Calculated properties

| compound | system | functional | remark | log10 of the uptake rate on W(110) over that on Si3N4 (250 °C) | log10 of the uptake rate on W(110) over that on Si3N4 (400 °C) |
|---|---|---|---|---|---|
| adsorbate-free W(110) against non-crystalline Si<sub>3</sub>N<sub>4</sub> with 4.3 NH<sub>2</sub> and 4.3 NH per square nanometre | initial uptake of MoCl5 after the inhibitor 1,3-diisopropylimidazol-2-ylidene (100 Pa; a full layer wherever it stays), precursor gas at 10 Pa | transition-state theory on rev-vdW-DF2//r2SCAN+rVV10 (no better than guessing on published processes) | this method missed its lab check on sticking probabilities; first steps on ideal surfaces, not a film's selectivity; one patch of a glass that a learned potential made; the slab has a lower form; this approach missed its lab check on selectivity; uptake on Si3N4 may be too high; uptake on W(110) may be too high | 0.0 | 0.5 |